Computed values

[r2SCAN+rVV10] bare Ru(0001) slab, reaction triazole → C2H3N3* (with its ring open; triazole = 1,2,4-triazole), supercell area of 1.01 nm²: N-N distance at the transition state, for a bond that the reaction breaks = 1.98 Å, lower limit of the transition-state imaginary frequency = 397 1/cm
[r2SCAN+rVV10] clean InN(0001) with N adatoms, reaction 2 N (adatoms) → N2(g) (desorption of a group V dimer) at two adatoms in neighbouring hollows (bare N and bare N), not counting the cost of moving one adatom there from the 2×2 pattern, 1.30 nm² cell: transition-state interatomic distance of the N–N bond made in the reaction = 2.14 Å, TS bond length r(N–In), shortest of 6 bonds broken in the reaction = 2.15 Å, length of the longest of 6 scissile N–In bonds in the TS geometry = 3.72 Å, lower bound on the TS imaginary frequency = 502 1/cm